Q: What does r2SCAN+rVV10 give for the band of the bend of CH bonded to two C and Ru (mixed with the C-C stretch of CH bonded to two C and Ru; wag of CH2 bonded to two C; the highest in wavenumber of 7 such; 2 modes per cell) at the reacting site after the step Ru(chd)(CO)3 → Ru(chd)(CO)2* + CO (chd = 1,3-cyclohexadiene) on hydroxylated α-Al2O3(0001), with 15.3 bridging OH per nm² (1.4 nm² cell) (remark: such values missed their lab check in r2SCAN+rVV10; the product may have lower forms)?
A: The lowest harmonic normal-mode frequency within the band is 1419 1/cm and the highest harmonic frequency in the band is 1446 1/cm.

Task: estimate the HSE06 ΔSCF on r2SCAN+rVV10 geometries result for a Cl atom (bonded to Al; one of 2 alike) of intact adsorbed AlMeCl2 on (101) surface of α-cristobalite SiO2 bearing 2.4 trimethylsiloxy and 2.4 OH groups per square nanometer (coverage = 0.61/nm2) (remark: not checked against measurements; one of several forms of this termination).
Answer: core-level Cl 2p3/2 binding-energy shift (relative to Cl bonded to Al in gaseous AlMeCl2) -2.29 eV

Q: What does PBEsol ΔSCF on r2SCAN+rVV10 geometries give for a C atom (bonded to 3 H and In; one of 2 alike) of intact adsorbed InMe3 on HfO2(001) (monoclinic, clean surface) (coverage = 0.95/nm2) (remark: not checked against measurements; the surface is metastable, as it has a lower form)?
A: The shift in carbon 1s binding energy from that of carbon bonded to 3 H and In in trimethylindium vapour is -0.10 eV.

Task: estimate the DD-PBE0 on HSE06 geometries result for the (C_O + N_O) complex in baddeleyite (zirconia) (charge +2, spin 1/2, on the O site with 3 Zr at a mean 2.09 Å and the O site with 3 Zr at a mean 2.09 Å, about C1 symmetry, nucleus: Zr with 6 O at 2.04 to 2.29 Å and 1 C at 2.41 Å, 2.41 Å from the atom with the most spin) (remark: hardly checked against measurements for such a metal; much of the isotropic part may be the PAW potential's error; the isotropic part is numerically unsure by about 3 MHz; the orbital term is left out, and may be large; the isotropic part lacks core polarization).
Answer: isotropic ⁹¹Zr HFCC -21.5 MHz

Q: What does PBEsol ΔSCF on r2SCAN+rVV10 geometries give for a Ti atom (bonded to 4 F, and to Ru of the surface) of intact adsorbed TiF4 on bare Ru(0001) (coverage 0.99 per nm²) (remark: its lab check passed, but had no case like this; its calibration, in a metal, may not carry over; less sure for a transition metal in a compound)?
A: The Ti 2p3/2 binding energy (referenced to the Fermi level, calibrated to one measured line) is 455.69 eV.

Task: estimate the r2SCAN ΔSCF result for the (Be_Al + Va_N) complex in aluminum nitride (charge 0, atom: Al with 3 N at 1.89 to 1.90 Å, 1.9 Å from the defect) (remark: such values missed their lab check, which had only other elements).
Answer: ΔBE(Al 2p) vs. defect-free bulk 0.03 eV, initial-state Al 2p binding-energy shift with respect to the pristine crystal 0.47 eV and screening contribution to the Al 2p binding-energy shift with respect to the pristine crystal -0.44 eV

Q: What does PBEsol on HSE06 geometries give for B on C's site next to Sc on Si's site in 4H-SiC (P63mc) (4H polytype, charge -1, spin 1/2, on the hexagonal site of C and the quasi-cubic site of Si, about Cs symmetry, nucleus: Sc with 3 C at 2.11 to 2.15 Å and 1 B at 2.15 Å, part of the defect, 2.15 Å from the atom with the most spin) (remark: transition-metal guests' couplings missed their lab check; the orbital term is left out, and may be large)?
A: The Fermi contact hyperfine coupling of ⁴⁵Sc is 160 MHz and the axial anisotropic part b of the scandium-45 hyperfine tensor (A∥ = a + 2b) is 32.2 MHz.

Task: estimate the rev-vdW-DF2 result for the reaction SiH2I2* → SiHI2* + H* on Ni-terminated δ-Ni2Si(100) (b < a < c) with 22.9 Ni per nm² preadsorbed (lateral cell area: 1.05 nm²) (remark: the saddle is mainly another motion than the bond's breaking; further bonds break past the saddle).
Answer: transition-state Si–H bond length for the bond being broken 1.52 Å, magnitude of the imaginary frequency at the transition state in the rigid-slab approximation 77 1/cm, net QTAIM charge on the adsorbate in the transition state 0.12 e and ZPE correction to E_a,fwd -0.05 eV

Task: estimate the DFT-r2SCAN result for an O atom (bonded to 1 In, 1 Ga and 1 Zn; to 2 In, 1 Ga and 1 Zn without the defect; 3.11 Å from the defect) at two interstitial H from a split H2 (charge 0; as one H on metal and a hydroxyl; the metals nearest to either H are In at 1.7 Å, Zn at 2.4 Å, Zn at 2.4 Å, In at 2.8 Å and Zn at 3.4 Å) in InGaZnO4 in a low-density amorphous state at 4.75 g/cm³ (remark: such values missed their lab check; a learned potential made the glass; the structure isn't a minimum in HSE06).
Answer: electric quadrupole coupling constant C_Q of the O-17 nucleus -3.54 MHz and η_Q 0.83

Task: estimate the LAK on r2SCAN geometries result for an O atom (bonded to 2 Ga and 1 Zn; 2.86 Å from the defect) at interstitial H (charge -1; as H on metal; nearest metals Ga at 1.7 Å, Zn at 1.8 Å, Zn at 2.3 Å, Ga at 2.4 Å and Ga at 3.5 Å) in amorphous indium gallium zinc oxide with an atomic ratio of In:Ga:Zn = 1:1:2 (remark: such values missed their lab check; a learned potential made the glass; usually not the lowest form at this charge).
Answer: electric quadrupole coupling constant C_Q of the O-17 nucleus 5.01 MHz

Q: What does RPBE//rev-vdW-DF2 give for conversion of the ring species cyclo[CH2CH2CH2CH2CH2CH2CHCH]* to cyclo[CH2CH2CH2CHCH2CH2CHCH]* with release of H* onto Ir(100) (remark: not checked against measurements)?
A: The energy of reaction with all species adsorbed separately is 0.45 eV.

Task: estimate the BEEF-vdW on rescaled rev-vdW-DF2 geometries result for atomic boron incorporated interstitially just below the (100)-oriented Rh surface (B: 1.7 at./nm², strongest-binding site 2.15–4.3 Å deep) (remark: the same calculation in rev-vdW-DF2 missed its lab check on pure metals).
Answer: formation energy of absorbed B from gas-phase BH3 with 3/2 H2(g) as by-product (negative means exothermic) -1.17 eV and relative energy vs. surface B 0.87 eV

Task: estimate the RPBE//rev-vdW-DF2 result for the reaction H2* → 2 H* on Al/Sc-terminated Al3Sc(111) precovered with 16.4 Al per nm² (lateral cell area: 1.16 nm²) (remark: not checked against measurements; the surface itself rearranges).
Answer: energy of reaction with all species adsorbed separately -0.54 eV

Q: What does DD-PBE0 on HSE06 geometries give for B on Si's site next to Se on Si's site in diamond cubic Si (Fd-3m) (charge 0, spin 1/2, about Cs symmetry, nucleus: Si with 4 Si at 2.36 to 2.37 Å, 8.09 Å from the atom with the most spin) (remark: probably depends on the cell's size; the isotropic part lacks core polarization)?
A: The ²⁹Si isotropic hyperfine coupling constant is -14.0 MHz and the ²⁹Si dipolar hyperfine coupling T (A∥ = a_iso + 2T) is -0.34 MHz.

Q: What does optB86b-vdW on r2SCAN geometries give for scandium diffusing by the vacancy mechanism in AlIr (Pm-3m) (substitutional on the Al site, paired with V_Al) (remark: not checked against measurements; activation energies built on it missed their lab check)?
A: The migration barrier in all three dimensions is 2.98 eV and the maximum saddle-point energy of the dopant-moving jumps, with the lowest dopant–vacancy pair as zero is 2.98 eV.

Q: What does HSE06 ΔSCF on r2SCAN+rVV10 geometries give for a Cl atom (bonded to Si; one of 5 alike) of intact adsorbed Si2Cl6 on β-Si3N4(0001) surface with 6.0 OH and 6.0 NH groups per nm² (coverage = 0.67/nm2) (remark: not checked against measurements; the surface is metastable, as it has a lower form; partly dissociated, with a bond stretched by over 18%; a bond of the surface opens)?
A: The Cl 2p3/2 binding energy minus that of Cl bonded to Si in gaseous Si2Cl6 is -1.20 eV.